{"compound": "tetragonal ZnGeAs₂", "space_group": "P4̄m2, #115", "method": "r²SCAN", "remark": "doubtful", "density of states within about 0.2 eV of the Fermi level [states/eV per atom]": 0.028}
{"compound": "monoclinic Sr₂Ga₃Al₅", "space_group": "P2, #3", "system": "ε_[001] = -2.4%, uniaxial", "method": "TPSS", "density of states within about 0.2 eV of the Fermi level [states/eV per atom]": 0.222}